Computed values

Compound & System & Theory & Remark & Initial-state Ga 1s core-level shift (CLS) from the mean Ga binding energy in the defect-free film [eV] & Change in the atom's initial-state Ga 1s binding energy on introducing the defect [eV] \\
\hline
InGaZnO4 (amorphous, quench rate = 270 K/ps) & Ga atom (bonded to 4 O; 3.55 Å from the defect) at an O vacancy (charge 0; the missing O was bonded to 2 In and 1 Ga; nearest metals Ga at 1.6 Å, In at 1.7 Å, In at 2.5 Å, In at 3.5 Å and In at 3.5 Å) & r2SCAN & not checked against measurements; a learned potential made the glass; with the core hole its sign may differ & -0.02 & -0.04 \\
amorphous In-Ga-Zn oxide (In:Ga:Zn = 1:1:4) & Ga atom (bonded to 4 O; 2.41 Å from the defect) at interstitial H (charge +1; as a hydroxyl; nearest metals Zn at 2.3 Å, Ga at 2.4 Å, Ga at 2.7 Å, Zn at 2.8 Å and Zn at 3.2 Å) & r2SCAN & not checked against measurements; a learned potential made the glass; includes a lasting rearrangement of the glass; without the cell's charged background, about 0.2 eV higher per unit of positive charge; with the core hole its sign may differ & 0.27 & 0.43 \\
amorphous indium gallium oxide with an atomic In:Ga ratio of 1:1 & Ga atom (bonded to 4 O; 3.58 Å from the defect) at an O vacancy (charge 0; the missing O was bonded to 1 In and 2 Ga; nearest metals Ga at 1.5 Å, Ga at 1.6 Å, In at 2.3 Å, In at 3.5 Å and Ga at 3.6 Å) & r2SCAN & not checked against measurements; a learned potential made the glass; includes a lasting rearrangement of the glass; with the core hole its sign may differ & 0.09 & 0.03 \\
amorphous In-Ga-Zn-O (In:Ga:Zn = 1:2:1) & Ga atom (bonded to 5 O; 3.53 Å from the defect) at interstitial H (charge -1; as H on metal; nearest metals In at 1.8 Å, Ga at 2.2 Å, Ga at 2.7 Å, Zn at 3.1 Å and In at 3.1 Å) & r2SCAN & not checked against measurements; a learned potential made the glass; usually not the lowest form at this charge; without the cell's charged background, about 0.2 eV higher per unit of positive charge; with the core hole its sign may differ & -0.06 & -0.02 \\
amorphous In-Ga-Zn-O (In:Ga:Zn = 1:4:1) & Ga atom (bonded to 4 O; 2.86 Å from the defect) at an O vacancy holding one H (charge +1; as H on metal; the missing O was bonded to 1 In and 2 Ga; nearest metals Ga at 1.9 Å, In at 2.5 Å, Ga at 2.9 Å, Ga at 2.9 Å and Ga at 3.3 Å) & r2SCAN & not checked against measurements; a learned potential made the glass; without the cell's charged background, about 0.2 eV higher per unit of positive charge; with the core hole its sign may differ & 1.02 & 0.82 \\
amorphous In-Ga-Zn-O (In:Ga:Zn = 4:1:1) & Ga atom (bonded to 6 O; 2.44 Å from the defect) at interstitial H (charge +1; as a hydroxyl; nearest metals Ga at 2.4 Å, In at 2.6 Å, In at 2.6 Å, In at 2.9 Å and Ga at 3.2 Å) & r2SCAN & not checked against measurements; a learned potential made the glass; without the cell's charged background, about 0.2 eV higher per unit of positive charge; with the core hole its sign may differ & 0.10 & 0.24 \\
amorphous In-Ga oxide (In:Ga = 1:2) & Ga atom (bonded to 4 O; 3.17 Å from the defect) at an O vacancy holding one H (charge +1; as H on metal; the missing O was bonded to 1 In and 3 Ga; nearest metals Ga at 2.1 Å, Ga at 2.1 Å, In at 2.2 Å, Ga at 2.4 Å and Ga at 3.2 Å) & r2SCAN & not checked against measurements; a learned potential made the glass; without the cell's charged background, about 0.2 eV higher per unit of positive charge; with the core hole its sign may differ & 0.61 & 0.17 \\
amorphous In-Ga-Zn oxide (In:Ga:Zn = 2:1:1) & Ga atom (bonded to 5 O; to 4 O without the defect; 3.49 Å from the defect) at interstitial H (charge -1; as H on metal; nearest metals Zn at 1.6 Å, In at 1.8 Å, In at 3.2 Å, In at 3.4 Å and Ga at 3.5 Å) & r2SCAN & not checked against measurements; a learned potential made the glass; usually not the lowest form at this charge; includes a lasting rearrangement of the glass; without the cell's charged background, about 0.2 eV higher per unit of positive charge; with the core hole its sign may differ & -0.25 & 0.10 \\
amorphous Ga-Zn oxide (Ga:Zn = 1:1) & Ga atom (bonded to 4 O; 3.61 Å from the defect) at an O vacancy (charge 0; the missing O was bonded to 1 Ga and 3 Zn; nearest metals Ga at 1.6 Å, Zn at 1.8 Å, Zn at 2.5 Å, Zn at 2.7 Å and Ga at 3.6 Å) & r2SCAN & not checked against measurements; a learned potential made the glass; with the core hole its sign may differ & 0.09 & 0.09 \\
Ga2O3 in the amorphous phase & Ga atom (neighbours O at 1.86, 1.92, 1.93 and 2.07 Å; H at 1.62 Å; nearest metal Ga at 2.95 Å; 1.62 Å from the defect) at an O vacancy holding one H (charge +1; as H on metal; the missing O was bonded to 3 Ga; nearest metals Ga at 1.7 Å, Ga at 2.0 Å, Ga at 2.0 Å, Ga at 2.9 Å and Ga at 3.1 Å) & r2SCAN & not checked against measurements; a learned potential made the glass; without the cell's charged background, about 0.2 eV higher per unit of positive charge; with the core hole its sign may differ & 0.41 & 0.41 \\
amorphous In-Ga oxide (In:Ga = 3:1) & Ga atom (bonded to 5 O; to 4 O without the defect; 3.53 Å from the defect) at an O vacancy holding one H (charge +1; as H on metal; the missing O was bonded to 3 In and 1 Ga; nearest metals In at 2.0 Å, In at 2.2 Å, In at 2.3 Å, Ga at 2.9 Å and In at 3.7 Å) & r2SCAN & not checked against measurements; a learned potential made the glass; without the cell's charged background, about 0.2 eV higher per unit of positive charge; with the core hole its sign may differ & 0.60 & -0.01 \\
amorphous indium gallium oxide with an atomic In:Ga ratio of 2:1 & Ga atom (bonded to 5 O; 2.57 Å from the defect) at interstitial H (charge -1; as H on metal; nearest metals In at 1.9 Å, In at 1.9 Å, Ga at 2.5 Å, Ga at 2.6 Å and In at 3.2 Å) & r2SCAN & not checked against measurements; a learned potential made the glass; usually not the lowest form at this charge; includes a lasting rearrangement of the glass; without the cell's charged background, about 0.2 eV higher per unit of positive charge; with the core hole its sign may differ & -0.29 & -0.21 \\
amorphous In-Ga-Zn-O (In:Ga:Zn = 10:1:1) & Ga atom (bonded to 4 O; 2.39 Å from the defect) at interstitial H (charge -1; as a hydroxyl; nearest metals Ga at 2.4 Å, In at 2.8 Å, In at 3.0 Å, In at 3.1 Å and In at 3.1 Å) & r2SCAN & not checked against measurements; a learned potential made the glass; metals trap two of the electrons, and in HSE06 such forms are almost never as stable as charge +1; includes a lasting rearrangement of the glass; without the cell's charged background, about 0.2 eV higher per unit of positive charge; with the core hole its sign may differ & 0.58 & 0.43 \\
amorphous In-Ga-Zn-O (In:Ga:Zn = 2:2:1) & Ga atom (bonded to 5 O; 2.70 Å from the defect) at interstitial H (charge -1; as a hydroxyl; nearest metals Ga at 2.3 Å, In at 2.6 Å, In at 2.7 Å, Ga at 2.7 Å and In at 2.9 Å) & r2SCAN & not checked against measurements; a learned potential made the glass; the structure isn't a minimum in HSE06; metals trap two of the electrons, and in HSE06 such forms are almost never as stable as charge +1; without the cell's charged background, about 0.2 eV higher per unit of positive charge; with the core hole its sign may differ & -0.11 & 0.07 \\
amorphous In-Ga-Zn-O (In:Ga:Zn = 4:2:3) & Ga atom (bonded to 5 O; to 4 O without the defect; 3.52 Å from the defect) at an O vacancy holding two H (charge +2; as one H on metal and a hydroxyl; the missing O was bonded to 4 In; nearest metals In at 2.1 Å, In at 2.3 Å, In at 2.6 Å, In at 2.6 Å and In at 3.3 Å) & r2SCAN & not checked against measurements; a learned potential made the glass; without the cell's charged background, about 0.2 eV higher per unit of positive charge; with the core hole its sign may differ & 0.16 & 0.11 \\
amorphous indium gallium oxide with an atomic In:Ga ratio of 1:5 & Ga atom (bonded to 4 O; 3.08 Å from the defect) at interstitial H (charge +1; as a hydroxyl; nearest metals Ga at 2.5 Å, Ga at 2.5 Å, Ga at 2.7 Å, Ga at 2.8 Å and Ga at 3.1 Å) & r2SCAN & not checked against measurements; a learned potential made the glass; without the cell's charged background, about 0.2 eV higher per unit of positive charge; with the core hole its sign may differ & 0.08 & 0.08 \\
amorphous In-Ga-Zn-O (In:Ga:Zn = 1:3:2) & Ga atom (neighbours O at 1.85, 1.88 and 1.89 Å; H at 1.58 Å; nearest metal Zn at 2.91 Å; 1.58 Å from the defect) at interstitial H (charge -1; as H on metal; nearest metals Ga at 1.6 Å, Ga at 2.5 Å, Zn at 2.8 Å, Zn at 2.9 Å and Zn at 3.4 Å) & r2SCAN & not checked against measurements; a learned potential made the glass; usually not the lowest form at this charge; includes a lasting rearrangement of the glass; without the cell's charged background, about 0.2 eV higher per unit of positive charge; with the core hole its sign may differ & -0.36 & -0.58 \\
amorphous Ga-Zn oxide (Ga:Zn = 5:1) & Ga atom (bonded to 5 O; 3.37 Å from the defect) at interstitial H (charge -1; as a hydroxyl; nearest metals Ga at 2.4 Å, Ga at 2.4 Å, Zn at 2.9 Å, Ga at 2.9 Å and Ga at 3.3 Å) & r2SCAN & not checked against measurements; a learned potential made the glass; metals trap two of the electrons, and in HSE06 such forms are almost never as stable as charge +1; without the cell's charged background, about 0.2 eV higher per unit of positive charge; with the core hole its sign may differ & 0.25 & 0.06 \\
amorphous gallium zinc oxide with an atomic Ga:Zn ratio of 2:1 & Ga atom (bonded to 5 O; 3.58 Å from the defect) at interstitial H (charge -1; as H on metal; nearest metals Ga at 1.6 Å, Ga at 1.9 Å, Ga at 2.6 Å, Zn at 2.7 Å and Zn at 3.2 Å) & r2SCAN & not checked against measurements; a learned potential made the glass; usually not the lowest form at this charge; without the cell's charged background, about 0.2 eV higher per unit of positive charge; with the core hole its sign may differ & 0.26 & -0.04 \\
amorphous In-Ga-Zn oxide (In:Ga:Zn = 3:1:1) & Ga atom (bonded to 5 O; 3.49 Å from the defect) at an O vacancy holding one H (charge -1; as H on metal; the missing O was bonded to 2 In and 1 Zn; nearest metals In at 1.6 Å, In at 2.1 Å, In at 2.2 Å, Zn at 2.6 Å and Zn at 3.1 Å) & r2SCAN & not checked against measurements; a learned potential made the glass; it may ionize in a larger cell; metals trap two of the electrons, and in HSE06 such forms are almost never as stable as charge +1; without the cell's charged background, about 0.2 eV higher per unit of positive charge; with the core hole its sign may differ & 0.06 & 0.04 \\
amorphous In-Ga-Zn-O (In:Ga:Zn = 3:1:2) & Ga atom (bonded to 5 O; 2.38 Å from the defect) at an O vacancy (charge 0; the missing O was bonded to 2 In and 1 Ga; nearest metals In at 1.7 Å, In at 2.3 Å, Ga at 2.4 Å, Ga at 3.1 Å and Zn at 3.5 Å) & r2SCAN & not checked against measurements; a learned potential made the glass; it may ionize in a larger cell; with the core hole its sign may differ & 0.18 & 0.32 \\